Formula	Case	Theory	Remark	Apparent activation barrier, referenced to the gas-phase reactant [eV]
reaction Ru(dmbd)(CO)3* → Ru(dmbd)(CO)2* + CO* on Ru(0001) precovered with 3.8 CO per nm²	1.59 nm² cell, dmbd: 2,3-dimethylbutadiene	rev-vdW-DF2	this method missed its lab check on clean surfaces' barriers	-3.55
the reaction MoHCp(CO)3* → MoH(cyclo[CCHCHCHCH])(CO)3* + H* on Mo(110) precovered with 11.4 H per nm²	1.75 nm² cell	RPBE//rev-vdW-DF2	the barrier may be far too high, as the path may not begin at the reactant's lowest pose	0.08